{"compound": "restructured fluorinated (1̄11)-oriented monoclinic HfO₂ surface with F, after exchanging 3.1 × 10¹⁴ O atoms/cm² for 2 F apiece", "system": "in-plane supercell area: 1.31 nm2", "method": "r²SCAN+rVV10", "remark": "a rebuilt layer, which a real surface needn't reach", "back-bond scission count per cell": 3}
{"compound": "initially bare α-quartz SiO2(0001), closed by siloxane bridges, after adsorbing 4.9 HCl per nm²", "system": "1.44 nm² cell", "method": "r²SCAN+rVV10", "remark": "a rebuilt layer, which a real surface needn't reach", "back-bond scission count per cell": 14}
{"compound": "clean Cu(111) surface after uptake of 9.1 Br atoms/nm²", "system": "in-plane supercell area: 0.66 nm2", "method": "r²SCAN+rVV10", "remark": "a rebuilt layer, which a real surface needn't reach", "back-bond scission count per cell": 8}
{"compound": "initially bare Si(100), with buckled dimers (p(2×2)), after adsorbing 10.2 Br per nm²", "system": "1.18 nm² cell", "method": "r²SCAN+rVV10", "remark": "a rebuilt layer, which a real surface needn't reach", "back-bond scission count per cell": 5}
{"compound": "clean Mo(100) surface after uptake of 1.3 S atoms/nm²", "system": "in-plane supercell area: 0.79 nm2", "method": "r²SCAN+rVV10", "remark": "a rebuilt layer, which a real surface needn't reach; r2SCAN+rVV10's magnetism here may be an artefact", "back-bond scission count per cell": 1}
{"compound": "surface obtained from bare rutile TiO₂(110) by removing 0.9 O per nm² and incorporating 2 Br for every O lost", "system": "in-plane supercell area: 1.15 nm2", "method": "r²SCAN+rVV10", "remark": "a rebuilt layer, which a real surface needn't reach; sensitive to the slab's thickness", "back-bond scission count per cell": 1}